{"formula": "HfCl₄ on hydroxylated monoclinic HfO₂(001) with 7.6 bridging OH per nm²", "case": "coverage 0.95 per nm², intact", "xc": "RPBE-D3//r2SCAN+rVV10", "remark": "not checked against measurements; partly dissociated, with a bond stretched by over 18%", "E_ad (negative values indicate attraction to the surface) [eV]": -1.93}